| Formula | Symmetry | System | Functional | Remark | Result |
|---|---|---|---|---|---|
| RuAl (ruthenium monoaluminide) | No. 221 | under uniaxial tension along [100], all other stress components relaxed | r2SCAN meta-GGA | - | lateral strain in the [010] direction at 1% elongation -0.3 %; lateral strain in the [010] direction at 2.5% elongation -0.8 %; lateral strain in the [010] direction at 5% elongation -1.5 %; lateral strain in the [010] direction at 7.5% elongation -2.1 %; lateral strain in the [010] direction at 10% elongation -2.8 %; lateral strain in the [010] direction at 12.5% elongation -3.4 % |
| B substituting for one Si atom 2.1 Å beneath the Ru/Si-terminated (110) surface of CsCl-type RuSi | - | - | rev-vdW-DF2 | this method missed its lab check on pure metals | substitution energy of B for Si (B referenced to gas-phase BH3 minus 3/2 H2, Si to solid Si) 0.51 eV; energy of the impurity at this site relative to the same kind of site 4.2 Å deep (negative means more stable here) -0.08 eV |
| tetragonal zirconium(IV) oxide | - | gadolinium on the zirconium site (Gd(Zr)), optimal growth conditions for doping, Gd at -7.97 eV and Zr at -8.96 eV on a chemical-potential scale where the pure elements are 0 | r2SCAN with HSE06 band edges | the guest's 4f shell is frozen; not checked against measurements | defect formation energy at the valence band maximum (q = -1) 2.85 eV; defect formation energy E^f for a mid-gap Fermi level 0.00 eV |
| otherwise H-passivated Si(110) surface | - | reaction Br* + H* → HBr(g) (recombinative desorption) at two bonded surface atoms (Ge-Br and Ge-H), 1.25 nm² slab cell | rev-vdW-DF2//r2SCAN+rVV10 | not checked against measurements | reaction energy with products at infinite separation 2.02 eV; reaction energy to the adsorbed products, before desorption 1.72 eV; E_des (product) 0.30 eV |
| gas-phase ion-pair formation e⁻ + Hf(NMe2)3(OEt) → Hf(NMe2)3⁺ + OEt⁻ + e⁻ | - | - | ωB97M-V//ωB97X-D3(BJ) | not checked against measurements | reaction threshold energy from thermochemistry at 0 K 8.97 eV |
| outward hopping of atomic H at the Pd(100) facet | - | θ_H = 1.6 atoms/nm², lowest minimum 2.15–4.3 Å deep → lowest subsurface minimum ≤ 2.15 Å deep, tunneling excluded | RPBE + harmonic transition-state theory on rescaled rev-vdW-DF2 geometries and vibrations | - | log10 k (k in s⁻¹) at 200 °C 10.2; log10 k (k in s⁻¹) at 300 °C 10.5; log10 k (k in s⁻¹) at 400 °C 10.7 |
| amorphous In-Ga-Zn oxide (In:Ga:Zn = 3:1:1) | - | Zn atom (bonded to 4 O; 2.50 Å from the defect) at interstitial H (charge -1; as a hydroxyl; nearest metals Zn at 2.5 Å, Ga at 2.5 Å, Zn at 2.5 Å, In at 2.6 Å and In at 2.8 Å) | HSE06 on r2SCAN geometries | such values missed their lab check; a learned potential made the glass; it may ionize in a larger cell; metals trap two of the electrons, and in HSE06 such forms are almost never as stable as charge +1; includes a lasting rearrangement of the glass | C_Q (e²qQ/h) of ⁶⁷Zn -28.1 MHz |
| β-Si3N4(0001) surface with 6.0 NH2 and 6.0 NH groups per nm² | - | B atom (in B2H5; bonded to 3 H and B, and to N of the surface; one of 2 alike) of the adsorbed product of the step N-H* + B2H6 → N-B2H5* + H2, at a coverage of 0.67/nm² | r2SCAN ΔSCF on r2SCAN+rVV10 geometries | its lab check passed, but had no case like this; the product may have lower forms | B 1s binding energy (referenced to the vacuum level of the adsorbate-free surface, calibrated to one measured line) 193.67 eV |
| Au adatom on freestanding monolayer 1T-HfSe2 | - | - | r2SCAN+rVV10 | not checked against measurements | E^f[D^0] with fcc Au as the Au reservoir 2.24 eV |
| NH3-assisted hydrolysis of the Ga–O bond in the Ga2O3 cluster model Ga(OH)2(H2O)-OGa(OH)2(H2O) in aqueous solution | - | microsolvated by 3 additional H2O, c(etchant) = 1 mol/L, bond hydrolysis | r2SCAN-D4/SMD//B3LYP-D4 | this method missed its lab check; includes the metal's uptake of water; the metal may hold too few waters; forms with a further bridge, which can be much lower, were left out | reactant-complex free energy at 25 °C, referenced to the free reactants -35.6 kJ/mol; ΔG(separated reactants → TS) at 25 °C for Ga–O rupture -9.2 kJ/mol; free energy of the product complex with respect to the isolated reactants at 25 °C -28.6 kJ/mol |
| amorphous Al2O3 with 7.2 OH per nm² | - | bis(ethylbenzene)molybdenum adsorbed on a full inhibitor layer of acetic acid (bound by AcOH + OH* → C2H3O2* + H2O; 5.4 per nm²), 1.11 nm² cell | r2SCAN+rVV10 | not checked against measurements; one patch of a glass that a learned potential made; the reference layer relaxed to a lower form; the slab has a lower form | E_ads of the molecule (negative = bound) -0.80 eV |
| antipolar orthorhombic (Pbca) Hf0.5Zr0.5O2 | - | clamped to the polar phase's (001) plane at +1% biaxial strain, in its own lowest orientation, one quasi-random Hf16Zr16O64 cell | r2SCAN meta-GGA | not checked against measurements | total energy relative to the ferroelectric orthorhombic (Pca2_1) film -14.1 meV per formula unit |
| gaseous W(OMe)2 | - | name: dimethoxotungsten | r2SCAN-D4//ωB97X-D3(BJ) | the singlet is spin-contaminated, so the true gap is probably about twice this; a ground state's spin is unsure | ΔE(triplet → singlet) excluding zero-point energy -0.12 eV |
| clean (110) facet of Mo | - | reaction Ru(EtCp)2 → C14H17Ru* + H* (by C-H scission; Ru(EtCp)2 = bis(ethylcyclopentadienyl)ruthenium) at a full inhibitor layer of bis(dimethylamino)dimethylsilane (bound by SiMe2(NMe2)2 → SiC6H17N2* + ½ H2; 2.0 per nm²), lateral cell area: 1.54 nm² | optB88-vdW//r2SCAN+rVV10 | not checked against measurements; an unconfirmed saddle; the inhibitors move aside, over an unknown barrier | TS energy relative to separated reactants 0.23 eV; activation barrier relative to the adsorbed state 1.23 eV; transition-state destabilization by the inhibitor (positive if raised), inhibited minus uninhibited surface at their respective best sites 2.72 eV |
| reaction Ru(MeCp)2(g) + 31 O3(g) → Ru(s) + 12 CO2(g) + 31 O2(g) + 7 H2O(g) | - | - | optB88-vdW//rev-vdW-DF2 | this method missed its lab check, putting depositions too far uphill | ΔE_rxn (electronic) -106.63 eV; reaction Gibbs energy at 200 °C with all gaseous species at partial pressures of 1 bar -118.53 eV; reaction Gibbs energy at 300 °C with all gaseous species at partial pressures of 1 bar -121.14 eV; reaction Gibbs energy at 400 °C with all gaseous species at partial pressures of 1 bar -123.67 eV |
| [Ru(C6H5O)(H2O)5]²⁺ in aqueous solution | - | octahedral, doublet, ligand bound by 1 phenolic O; ligand, in any protonation state: phenolate | B3LYP-D4/C-PCM with 12 explicit outer waters | - | mean bond length from Ru to the ligand's phenolic O 1.984 Å; average Ru–Ow bond distance 2.073 Å; number of H-bonds donated to outer-shell waters 9; number of H-bonds accepted from outer-shell waters 2 |